Calculated properties

The (010) face of Al6Cu2AgNi (space group Cm) (4.1 Å thick) was studied in HSE, where its vacuum work function equals 4.54 eV.